First-principles data

Formula	Symmetry	System	Functional	Remark	me* [m_0]
zinc silicon nitride (ZnSiN₂)	No. 14	-	PBE	-	0.32
strontium hafnate (SrHfO₃)	No. 194	cell parameters taken from SrTiO₃	AM05	-	0.48
Sc₅Al₂N₇	No. 12	-	LAK	-	0.34
Hf₃Si₃N₈	No. 6	-	r2SCAN	doubtful	0.69